{"formula": "the aqueous cleavage of the Al-O bond of Al(OH)2(H2O)-OAl(OH)2(H2O) (a cluster model of Al2O3) by acid hydrolysis with H3O⁺", "case": "3 further explicit waters, etchant at 1 mol/L, hydrolysis", "xc": "LC-ωPBE-D3(BJ)/SMD//B3LYP-D4", "remark": "this method missed its lab check; the change with temperature is unreliable; the metal has fewer neighbors than in many solids, so may react far more easily than its film; the metal may hold too few waters; ωB97M-V's barriers on metals are below measured ones; forms with a further bridge, which can be much lower, were left out", "log10 of the per-bond transition state theory rate in s⁻¹ at 80 °C in 1 M etchant": 4.6, "log10 of the per-bond transition state theory rate in s⁻¹ at 160 °C in 1 M etchant": 5.8}
{"formula": "monoclinic Ga2O3", "case": "N–vacancy complex (N_{O}–V_{O}), charge +2, spin 1/2, on the O site with 4 Ga at a mean 2.01 Å and the O site with 3 Ga at a mean 1.87 Å, about C1 symmetry, nucleus: Ga with 4 O at 1.83 to 1.87 Å, 3.33 Å from the atom with the most spin", "xc": "r2SCAN on HSE06 geometries", "remark": "the isotropic part lacks core polarization; in a test radical the isotropic part was over 25% off the all-electron value", "⁶⁹Ga isotropic hyperfine coupling [MHz]": -8.87, "dipolar hyperfine coupling T(⁶⁹Ga) (A∥ = A_iso + 2T) [MHz]": 0.46}